First-principles data

cubic CoFe (space group Pm-3m), pure shear stress on the (110) plane in the [001] direction; DFT (PBEsol); magnetic moment (per 2-atom cell, at 17.5% shear strain): 4.48 μB